DFT results

[r²SCAN+rVV10] cubic MgSc2S4(110) on top of cubic BeSe(110): work of separation (WoS) = 0.649 J/m^2, minimum distance across the interface d_min = 2.09 angstrom, dipole-induced potential shift at the interface = -0.649 eV
[r²SCAN+rVV10] I4/mcm Mo5Ge3(101) on P42/mnm ZnF2(101) (remark: this method failed a lab check: work of separation): work of separation (WoS) = 1.10 J/m^2
[r²SCAN+rVV10] tetragonal SrWO4(112) on top of monoclinic LaNbO4(22-1), coincidence cell 2: work of separation (WoS) = 1.89 J/m^2, minimum distance across the interface d_min = 2.49 angstrom, dipole-induced potential shift at the interface = -0.0389 eV
[r²SCAN+rVV10] Fm-3m CaSe(100) on P21/c ZrO2(111): work of separation (WoS) = 0.769 J/m^2, minimum distance across the interface d_min = 2.24 angstrom, dipole-induced potential shift at the interface = -0.310 eV
[r²SCAN+rVV10] cubic NaCl(100) on top of rhombohedral MoS2(0001): work of separation (WoS) = 0.247 J/m^2, minimum distance across the interface d_min = 3.56 angstrom, dipole-induced potential shift at the interface = 0.0597 eV
[r²SCAN+rVV10] Fm-3m PbF2(110) on Pm-3m ScF3(110): work of separation (WoS) = 1.23 J/m^2, minimum distance across the interface d_min = 2.02 angstrom, dipole-induced potential shift at the interface = -3.33 eV
[r²SCAN+rVV10] cubic RbF(100) on top of orthorhombic SrSnO3(010): work of separation (WoS) = 1.71 J/m^2, minimum distance across the interface d_min = 2.15 angstrom, dipole-induced potential shift at the interface = -2.38 eV
[r²SCAN+rVV10] cubic SrF2(111) on top of trigonal SrMg2N2(0001): work of separation (WoS) = 0.424 J/m^2, minimum distance across the interface d_min = 2.19 angstrom, dipole-induced potential shift at the interface = -0.996 eV
[r²SCAN+rVV10] Pm-3m SrZrO3(100) on I4/mmm CaO2(001): work of separation (WoS) = 0.830 J/m^2, minimum distance across the interface d_min = 2.32 angstrom, dipole-induced potential shift at the interface = -1.04 eV
[r²SCAN+rVV10] Pnma ThS2(001) on Pbcn AlTaO4(010): work of separation (WoS) = 0.899 J/m^2, minimum distance across the interface d_min = 2.33 angstrom, dipole-induced potential shift at the interface = 0.439 eV
[r²SCAN+rVV10] trigonal SnSe2(0001) on top of hexagonal InGaO3(0001): work of separation (WoS) = 0.251 J/m^2, minimum distance across the interface d_min = 3.17 angstrom, dipole-induced potential shift at the interface = -0.224 eV
[r²SCAN+rVV10] tetragonal ScPO4(100) on top of orthorhombic Ca2SnO4(010): work of separation (WoS) = 2.18 J/m^2, minimum distance across the interface d_min = 2.07 angstrom, dipole-induced potential shift at the interface = 2.51 eV
[r²SCAN+rVV10] rhombohedral Bi4Se3(0001) on top of orthorhombic MoO3(100) (remark: this method failed a lab check: work of separation): work of separation (WoS) = 0.380 J/m^2
[r²SCAN+rVV10] P-3m1 MgCl2(0001) on I-42d CuAlTe2(103): work of separation (WoS) = 0.115 J/m^2, minimum distance across the interface d_min = 3.57 angstrom, dipole-induced potential shift at the interface = -0.0591 eV
[r²SCAN+rVV10] cubic KCl(100) on top of tetragonal KN3(001): work of separation (WoS) = 0.285 J/m^2, minimum distance across the interface d_min = 2.83 angstrom, dipole-induced potential shift at the interface = -0.547 eV
[r²SCAN+rVV10] CoAl(110)/V2C(110) stack: interfacial cleavage energy = 4.19 J/m^2, work of adhesion (capped at twice the metal surface energy) = 4.19 J/m^2, equilibrium wetting angle θeq = 55.5 deg, interfacial distance = 1.59 angstrom